Simulation summary

NiGeRuO5 [P-1] by r2SCAN+U => density 6.52 g/cm³, energy above competing phases 40 meV/atom, states at Fermi level 0.16 per eV per atom
BeGaSiP3 [Cc] by r2SCAN+rVV10 => density 3.12 g/cm³, energy above competing phases 17 meV/atom, cohesive energy 4.19 eV/atom
Ti$_2$PdAu$_3$In$_2$ [P$\bar{4}$m2] by r2SCAN => density 12.06 g/cm³, energy above competing phases 69 meV/atom, cohesive energy 3.99 eV/atom
Zn2SnSiN4 [I-4] by r2SCAN+rVV10 => density 5.93 g/cm³, energy above competing phases 25 meV/atom, cohesive energy 4.42 eV/atom